Computed values

We ran r2SCAN meta-GGA on crystalline NbWC$_2$/a-Al$_2$O$_3$, with 7 interfacial O atoms per nm² (remark: a learned potential made the glass; this method failed its lab check) and found that its EWF is 5.034 eV.
We ran r2SCAN with HSE06 band edges on VPt2 on ZnO(10-10) (remark: this method failed its lab check) and found that its Φ$_{Bn}$ is -0.03 eV and its Φ$_{Bp}$ is 2.53 eV.
When BeAu on Ge(001) is calculated with r2SCAN meta-GGA, the interface energy per unit area is 0.81 J/m2.
When amorphous Dy0.6Al0.4O1.5 on InP is calculated with dielectric-dependent PBE0 (remark: a learned potential made the glass; this method failed its lab check; 4f levels left out), the calculated E$_g$,ins is 6.259 eV.
When an a-Si$_{0.8}$Ga$_{0.2}$O$_{1.38}$N$_{0.35}$/Ga$_2$AsSb stack is calculated with dielectric-dependent PBE0 (remark: a learned potential made the glass; this method failed its lab check), the calculated E$_g$,ins is 6.789 eV.
We ran r2SCAN+rVV10 on the CoAl(110)–SrF$_2$(110) (fluorite type) interface (remark: this method failed a lab check: a work of adhesion's change between two substrates) and found that its interfacial cleavage energy is 0.54 J/m2, its work of adhesion (capped at twice the metal surface energy) is 0.54 J/m2 and its contact angle θ is 143 °.
We ran r2SCAN+rVV10 on a hexagonal MoN(10-10)/monoclinic Ba$_2$ZnO$_3$(001) stack (remark: this method failed a lab check: work of separation) and found that its work of separation (WoS) is 1.64 J/m2.
We ran r2SCAN+rVV10 with HSE06 band edges on the orthorhombic Nb$_3$B$_4$(001)/cubic BaF$_2$(110) interface (remark: this method failed a lab check: a barrier's change between two metals on one substrate) and found that its Φ$_{Bn}$ is 1.96 eV and its Φ$_{Bp}$ is 6.88 eV.
We ran r2SCAN+rVV10 on a tetragonal CdSiAs$_2$(110)/tetragonal AgAlS$_2$(110) stack and found that its interfacial separation energy per unit area is 0.64 J/m2, its shortest interatomic distance across the interface is 2.17 Å and its potential step due to the interface dipole is -0.62 eV.
When a vertical PtS$_2$/ZrS$_2$ heterostructure of monolayers is calculated with HSE06 with r2SCAN's spin-orbit shift, the calculated E$_g$(bottom layer) is 1.981 eV and the calculated E$_g$(top layer) is 2.621 eV.
We ran r2SCAN+rVV10 on a trigonal La$_2$O$_3$(0001)/cubic TiN(100) stack (remark: an idealized interface; this method failed its lab check) and found that its inverse interface capacitance 1/C$_i$ (ions frozen) is -0.2 m²/F and its clamped-ion equivalent oxide thickness change ΔEOT is -0.1 Å.
We ran r2SCAN+rVV10 on Fd-3m ZrW2(111) on P-6m2 InSe(0001) and found that its shortest interatomic distance across the interface is 2.54 Å and its interfacial dipole shift is -1.61 eV.